First-principles data

When (dimethylamino)dimethyl(octyl)silane adsorbed on amorphous SiO2 with 4.1 OH/nm² (2.90 nm² surface unit cell, gas-phase pressure of 10 Pa) is calculated with transition-state theory on HSE06-D3(BJ)//r²SCAN+rVV10 (remark: not checked against measurements; crowded by its periodic images; one patch of a glass that a learned potential made; the slab has a lower form), the log10 of the equilibrium fractional coverage by the intact molecule, ignoring reactions (250 °C) is -2.4.